NbSeBr3 [P2/c, No. 13]; HSE06; calculated least direct gap 1.82 eV; calculated band gap with spin-orbit coupling 1.69 eV
Zn6AuPt2 [Immm, No. 71]; r2SCAN; plasma frequency 7.34 eV; rms Fermi velocity 11.3 ×10⁵ m/s; resistivity times mean free path 10.8 ×10⁻¹⁶ Ω m²; lowest plasma frequency 6.12 eV; highest plasma frequency 7.98 eV; resistivity times mean free path along best axis 9.36 ×10⁻¹⁶ Ω m²
Ga4Mg4Sr3 [Immm, No. 71]; r2SCAN; bulk modulus 39 GPa
Ga3AuSc4 [Pmm2, No. 25]; r2SCAN; states at the Fermi level 0.64 per eV per atom
HfIn2I4Br2 [C2/m, No. 12]; r2SCAN+rVV10; hole mass (at 3° from c) 0.51 m_e; hole mass (along b) 1.1 m_e; hole mass (at 3° from the normal to the bc plane) 1.4 m_e
CuPtRh [P3m1, No. 156]; r2SCAN; reflectance (450 nm) 68 %; reflectance (550 nm) 71 %; reflectance (633 nm) 73 %; reflectance (650 nm) 74 %
C10H6N2S3 [P2_1, No. 4]; r2SCAN+SOC; valence spin splitting 0.00 meV; conduction spin splitting 2 meV
CaYRhPt [P4mm]; r2SCAN; shear modulus 34.2 GPa; Young's modulus 90.8 GPa; Poisson ratio 0.33; density 8.64 g/cm³; hydrostatic bulk modulus 87.8 GPa; universal anisotropy index 0.44